Computed values

An O atom (bonded to 3 Ga at 1.84 to 2.00 Å) in a-In-Ga-O (cation ratio In:Ga = 1:2) (no defects, quench #8) was studied in HSE06 on r²SCAN geometries (remark: such values missed their lab check; a learned potential made the glass), where its quadrupole coupling C_Q of ¹⁷O equals 5.92 MHz.